Calculated properties

[r²SCAN] Sc2NiPtSe7 [Imma]: calculated band gap = 0.00 eV
[MS1] Rb3NbSeSTe2 [Cm, no. 8]: calculated band gap = 1.76 eV